DFT results

Crystal; Case; Method; Remark; Harmonic vibrational wavenumber ν̃ [cm-1]
amorphous InGaZnO4 with 6.9 OH per nm²; "band of the bend of OH bonded to Ga (the lower in wavenumber of 2 such; one mode per cell) at the reacting site after the step O-GaMe2* + H2O → O-GaMe(OH)* + CH4 (earlier: GaMe3 binds at O-H and loses Me as CH4), 1.2 nm² cell"; r²SCAN+rVV10; "such values missed their lab check in r2SCAN+rVV10; one small patch, and a learned potential made the glass; the product may have lower forms"; 856